First-principles data

When Sc_In in bixbyite In2O3 (In(C2) site, charge q = 0, n_def = 1e20 cm⁻³) is calculated with PBEsol (partly with r²SCAN force constants) + T-matrix and Boltzmann transport (remark: the same calculation in r2SCAN missed its lab check), the mean defect-induced phonon scattering rate at 0.5 THz is 0.0066 ns⁻¹, the mean defect-induced phonon scattering rate at 1 THz is 0.10 ns⁻¹, the mean defect-induced phonon scattering rate at 1.5 THz is 0.50 ns⁻¹, the mean defect-induced phonon scattering rate at 2 THz is 1.6 ns⁻¹, the mean defect-induced phonon scattering rate at 3 THz is 9.1 ns⁻¹ and the mean defect-induced phonon scattering rate at 4 THz is 27 ns⁻¹.
When As on Si's site in 4H-SiC (space group P63mc) (4H polytype, quasi-cubic (k) Si site, charge +1, no free-carrier scattering, 1e20 defects/cm³) is calculated with PBEsol (partly with r²SCAN force constants) + T-matrix and Boltzmann transport (remark: the same calculation in r2SCAN missed its lab check on dopants that give free carriers; the defect's scattering is probably a little low), the mean defect-induced phonon scattering rate at 2 THz is 0.27 ns⁻¹, the mean defect-induced phonon scattering rate at 3 THz is 1.7 ns⁻¹, the mean defect-induced phonon scattering rate at 4 THz is 7.7 ns⁻¹, the mean defect-induced phonon scattering rate at 6 THz is 140 ns⁻¹, the mean defect-induced phonon scattering rate at 8 THz is 91 ns⁻¹ and the mean defect-induced phonon scattering rate at 12 THz is 48 ns⁻¹.
When Al_Ga in monoclinic Ga2O3 (1 × 10²⁰ charge-neutral defects per cm³ on tetrahedral gallium sites) is calculated with r²SCAN + T-matrix and Boltzmann transport (remark: this method missed its lab check; the longest shear waves are probably too slow), the mean defect-induced phonon scattering rate at 1 THz is 0.044 ns⁻¹.
We ran HSE06 (partly with r²SCAN force constants) + T-matrix and Boltzmann transport on Na_i in Si-I (charge state +1, free-carrier scattering neglected, defect concentration 1 × 10²⁰ cm⁻³) (remark: the same calculation in r2SCAN missed its lab check on dopants that give free carriers) and found that its mean defect-induced phonon scattering rate at 1 THz is 0.035 ns⁻¹, its mean defect-induced phonon scattering rate at 1.5 THz is 0.20 ns⁻¹, its mean defect-induced phonon scattering rate at 2 THz is 0.72 ns⁻¹, its mean defect-induced phonon scattering rate at 3 THz is 6.2 ns⁻¹, its mean defect-induced phonon scattering rate at 4 THz is 44 ns⁻¹ and its mean defect-induced phonon scattering rate at 6 THz is 120 ns⁻¹.
We ran r²SCAN + T-matrix and Boltzmann transport on C_P in zinc-blende GaP (charge state -1, free-carrier scattering neglected, defect concentration 1 × 10²⁰ cm⁻³) (remark: this method missed its lab check on dopants that give free carriers; the defect's scattering is probably a little low) and found that its mean defect-induced phonon scattering rate at 0.5 THz is 0.0014 ns⁻¹, its mean defect-induced phonon scattering rate at 1 THz is 0.031 ns⁻¹, its mean defect-induced phonon scattering rate at 1.5 THz is 0.23 ns⁻¹, its mean defect-induced phonon scattering rate at 2 THz is 1.3 ns⁻¹ and its mean defect-induced phonon scattering rate at 3 THz is 21 ns⁻¹.
We ran r²SCAN + T-matrix and Boltzmann transport on Ge_Si in beta-Si3N4 (space group P6_3/m) (defect charge -2, off-center Ge resembling an interstitial next to a vacancy, scattering by free carriers excluded, 1e20 defects per cm³) (remark: this method missed its lab check on dopants that give free carriers; the defect's scattering is probably a little low; this method makes the pure crystal's conductivity far too high) and found that its mean defect-induced phonon scattering rate at 2 THz is 1.2 ns⁻¹, its mean defect-induced phonon scattering rate at 3 THz is 13 ns⁻¹, its mean defect-induced phonon scattering rate at 4 THz is 170 ns⁻¹, its mean defect-induced phonon scattering rate at 6 THz is 140 ns⁻¹, its mean defect-induced phonon scattering rate at 8 THz is 180 ns⁻¹ and its mean defect-induced phonon scattering rate at 12 THz is 150 ns⁻¹.
When As_O in B4 ZnO (charge state q = 0, spin S = 1/2, defect density 1×10²⁰ cm⁻³) is calculated with HSE06 (partly with r²SCAN force constants) + T-matrix and Boltzmann transport (remark: the same calculation in r2SCAN missed its lab check; leaves out scattering by the defect's spin or reorientation; the longest shear waves are probably too slow), the mean defect-induced phonon scattering rate at 0.5 THz is 0.33 ns⁻¹ and the mean defect-induced phonon scattering rate at 1 THz is 6.6 ns⁻¹.
When a vacancy on C's site in C (space group Fd-3m) (charge +2, no free-carrier scattering, 1e20 defects/cm³) is calculated with PBEsol (partly with r²SCAN force constants) + T-matrix and Boltzmann transport (remark: the same calculation in r2SCAN missed its lab check on dopants that give free carriers; from a small supercell, whose images affect the defect strongly; a lower structure may have been missed; this charge state may not be the stable one), the mean defect-induced phonon scattering rate at 4 THz is 0.70 ns⁻¹, the mean defect-induced phonon scattering rate at 6 THz is 3.8 ns⁻¹, the mean defect-induced phonon scattering rate at 8 THz is 14 ns⁻¹, the mean defect-induced phonon scattering rate at 12 THz is 110 ns⁻¹, the mean defect-induced phonon scattering rate at 16 THz is 220 ns⁻¹ and the mean defect-induced phonon scattering rate at 24 THz is 140 ns⁻¹.